Computed values

Ge-I, (V_Ge–P_Ge) defect complex, using measured cell parameters, net charge -1 / r2SCAN (remark: the ground state's spin is unsure) / Bader effective charge of an individual Ge atom at a distance of 2.6 Å from the defect center: 0.04 e / Ge Bader charge averaged over 2 atoms located 2.7 Å from the center of the defect: 0.08 e / Ge Bader charge averaged over 3 atoms located 3.0 Å from the center of the defect: 0.16 e / Ge Bader charge averaged over 2 atoms located 3.9 Å from the center of the defect: 0.01 e / Ge Bader charge averaged over 6 atoms located 4.1 Å from the center of the defect: -0.02 e / Bader effective charge of an individual Ge atom at a distance of 4.9 Å from the defect center: -0.03 e